Computed values

| Crystal | Symmetry | Functional | Remark | Result |
|---|---|---|---|---|
| C12H8F2OS | P-1 | r2SCAN+rVV10 | - | E above hull 290 meV per atom; atomisation energy per atom 5.14 eV atom⁻¹; ρ_calc 1.67 g cm⁻³ |
| Fe2OF3 | Imma | r2SCAN+U | - | electron density-of-states effective mass 10 m_0; conduction band effective density of states Nc at 300 K 8e+20 cm^-3; splitting between the lowest CB and the next like-spin CB 0.02 eV; separation between Ec↑ and Ec↓ 2.56 eV; mh* 9.7 m_0; m*_DOS,h 16 m_0 |
| BaRh2Si2 | I4/mmm | DFT (r2SCAN) | - | unscreened free-electron (Drude) plasma energy 3.33 eV; minimum Drude plasma frequency over polarization directions 2.93 eV; lowest plasmon excitation energy 12.51 eV; −ε′/ε″ (633 nm) 0.12; solar absorptance of an opaque sample 50 %; luminous transmittance of a 10 nm thick film 37 % |
| SnTi2 | Cmcm | DFT (r2SCAN) | metallic, and in good metals electrons carry most of the heat | B/G 2.10; longitudinal acoustic velocity 5.17 km s⁻¹; speed of sound (transverse waves) 2.79 km s⁻¹; vm 3.11 km s⁻¹; characteristic Debye temperature Θ 350 K; κ_min 0.85 W m⁻¹ K⁻¹ |
| Al2TiV | P4/mmm | DFT (r2SCAN) | - | V NQCC (absolute value) 2.40 MHz; highest NQR transition frequency for V 0.515 MHz; Vzz(Al) -2.12 ×10²¹ V/m²; quadrupole asymmetry parameter for aluminum 0.27; Al NQCC (absolute value) 7.50 MHz; highest NQR transition frequency for Al 2.22 MHz |
| Ba4Mn2NaO9 | P321 | r2SCAN+U | - | μ_0M_s 0.24 T; spin polarisation P(EF) 100 % |
| Br4I3SeV3 | P1 | hybrid DFT (HSE06) | - | calculated minimum direct band gap 1.58 eV; calculated electronic band gap Eg with SOC included 1.39 eV |
| Ba2Bi5In2 | P4/mmm | r2SCAN+rVV10 | metallic, and in good metals electrons carry most of the heat | B/G 4.58; longitudinal acoustic velocity 2.53 km s⁻¹; speed of sound (transverse waves) 1.04 km s⁻¹; vm 1.18 km s⁻¹; characteristic Debye temperature Θ 109 K; κ_min 0.25 W m⁻¹ K⁻¹ |
| Cr2NiV3 | P4/mmm | DFT (r2SCAN) | - | reflectance at 450 nm 60 %; reflectance at 550 nm 54 %; reflectance at 633 nm 54 %; reflectance at 650 nm 54 % |
| PtSn2 | P21/c | DFT (r2SCAN) | - | ratio of absorption cross-section to particle volume for a small sphere suspended in water at wavelengths of 400 to 700 nm 13 μm²/μm³; ratio of absorption cross-section to particle volume for a small sphere suspended in water at wavelengths of 700 to 1350 nm 5.7 μm²/μm³ |
| AuBa3NaO6 | R-3c | DFT (r2SCAN) | - | mean Bader atomic volume of sodium 8.4 Å³; mean Bader atomic volume of barium 23.5 Å³; mean Bader atomic volume of gold 12.0 Å³; mean Bader atomic volume of oxygen 14.6 Å³ |
| Br6Cs2RbV | Fm-3m | r2SCAN+U+rVV10 | - | quadrupole asymmetry parameter for vanadium 0.00; V NQCC (absolute value) 9.19 MHz; highest NQR transition frequency for V 1.97 MHz; Vzz(Br) 18.1 ×10²¹ V/m²; quadrupole asymmetry parameter for bromine 0.20; Br NQCC (absolute value) 135 MHz |
| C4H8CdF4MoN2O4 | P3221 | hybrid DFT (HSE06) | - | calculated minimum direct band gap 4.44 eV; calculated electronic band gap Eg with SOC included 4.42 eV |
| GaNi2O7Sr2Y | Ima2 | r2SCAN+U shifted to the HSE06 gap | - | lowest photon energy with direct absorption coefficient α_dir ≥ 1 μm⁻¹ 3.57 eV; calculated E_onset − Eg 0.95 eV; lowest photon energy with direct absorption coefficient α_dir ≥ 10 μm⁻¹ 4.76 eV; direct absorption coefficient at 589 nm 0.00 per μm; ideal solar cell efficiency for a 0.5 μm thick absorber with direct absorption only 1.2 % |
| In13Bi3 | Amm2 | DFT (r2SCAN) | - | mean Bader effective charge QB of In 0.06 e; mean Bader effective charge QB of Bi -0.25 e |
| Ag5Cl8Mn | I-4 | hybrid DFT (HSE06) | - | calculated band-gap energy 0.00 eV |
| BrC2Pu2 | C2/c | DFT (r2SCAN) | - | number of electrons in occupied 4p states per Br atom 5.1; EF-referenced center of mass of the occupied Br 4p partial DOS -5.67 eV |
| AuRh4Ti3 | P4/mmm | DFT (r2SCAN) | - | N_3d(EF) of Ti in states/(eV·Ti atom) 0.66; N_4d(EF) of Rh in states/(eV·Rh atom) 0.36; N_5d(EF) of Au in states/(eV·Au atom) 0.075 |
| AlBiSe3 | Ama2 | r2SCAN+rVV10 | - | E above hull 32 meV per atom; atomisation energy per atom 3.56 eV atom⁻¹; ρ_calc 5.38 g cm⁻³; formation enthalpy with spin-orbit coupling -0.626 eV atom⁻¹ |
| NbPd5Ti6 | Immm | DFT (r2SCAN) | - | electronic DOS at the Fermi energy 1.04 per eV per atom |
| SSb2 | P-3m1 | hybrid DFT (HSE06) | - | calculated electronic band gap Eg with SOC included 0.08 eV |
| CuHfInSe4 | Imma | DFT (r2SCAN) | - | formation energy per atom -0.93 eV atom⁻¹ |
| Ir3Ti2Zn | P4/mmm | DFT (r2SCAN) | - | reflectance at 450 nm 51 %; reflectance at 550 nm 51 %; reflectance at 633 nm 52 %; reflectance at 650 nm 53 % |
| Cs2O12Pu3Ru | P-1 | r2SCAN+U | - | Ru-projected spin moment magnitude from a calculation with spin-orbit coupling 1.44 μB; spin contribution to the total magnetic moment with SOC 9.59 μB per formula unit |